Calculated properties

ytterbium-doped Hf0.5Zr0.5O2, monoclinic P21/c polymorph, 18.8% cation-site substitution, 4.69% of O sites vacant as compensation, stress-free, Hf13Zr13Yb6O61 SQS supercell, one configuration by r²SCAN (remark: not checked against measurements; the polar phase is strongly distorted; the monoclinic phase is strongly distorted) → energy relative to the polar Pca21 phase -28.5 meV per formula unit